Task: estimate the PBE result for CSi5 (space group I-4m2).
Answer: electronic DOS in a window of about ±0.2 eV centered on the Fermi energy 0.057 states/eV per atom